Computed values

Crystal; Symmetry; Method; Span between the two doping limits [eV]
cubic Zn6PdO8; Fm-3m, no. 225; derived from HSE06, and from the study of doping limits (r2SCAN, against HSE06's band edges); 0.81
monoclinic Cs11KMg2Ge16; P2_1, no. 4; derived from HSE06, and from the study of doping limits (r2SCAN, against HSE06's band edges); 0.69
orthorhombic MgSi2B12; Pnma, no. 62; derived from HSE06, and from the study of doping limits (r2SCAN, against HSE06's band edges); 2.01
wurtzite-derived Mg2SbN3; Cmc2_1, no. 36; derived from HSE06, and from the study of doping limits (r2SCAN+rVV10, against HSE06's band edges); 2.51
tetragonal LiTlMg2Zn4S8; P-4, no. 81; derived from HSE06, and from the study of doping limits (r2SCAN+rVV10, against HSE06's band edges); 0.70
monoclinic LiAgMgZn3Al2O8; P2, no. 3; derived from HSE06, and from the study of doping limits (r2SCAN, against HSE06's band edges); 0.25
tetragonal RbGaGe4Se10; I-4, no. 82; derived from HSE06, and from the study of doping limits (r2SCAN+rVV10, against HSE06's band edges); 0.91
monoclinic Ag2CdGeTe3Se; Cm, no. 8; derived from HSE06, and from the study of doping limits (r2SCAN+rVV10, against HSE06's band edges); 0.31
Li3Al3SiTe4Se4; P2; derived from HSE06, and from the study of doping limits (r2SCAN+rVV10, against HSE06's band edges); 0.72
rhombohedral ZnAlPSe; R3m, no. 160; derived from HSE06, and from the study of doping limits (r2SCAN+rVV10, against HSE06's band edges); 1.09
monoclinic KBaSiTe3; C2/m, no. 12; derived from HSE06, and from the study of doping limits (r2SCAN, against HSE06's band edges); 0.21
tetragonal Li2ZnSnSe4; I-4, no. 82; derived from HSE06, and from the study of doping limits (r2SCAN+rVV10, against HSE06's band edges); 1.24